{"formula": "Ga₂PtRh₃", "sg": "#164", "xc": "PET-OMat-S (machine-learned potential)", "remark": "without LO-TO splitting", "maximum zone-center phonon frequency (no LO-TO splitting) [1/cm]": 213}